First-principles data

formula	case	method	remark	average magnitude of the ¹⁷O quadrupole coupling constant C_Q over all O atoms [MHz]	⟨abs(C_Q)⟩ of ¹⁷O over the 31 sites with 3 metal–O bonds each [MHz]	⟨abs(C_Q)⟩ of ¹⁷O over the 65 sites with 4 metal–O bonds each [MHz]
amorphous InGaZnO_x (In/Ga/Zn molar ratio 5/1/3)	96 O atoms, no defects, quench #3	r2SCAN meta-GGA	such values missed their lab check; a learned potential made the glass	2.91	4.29	2.26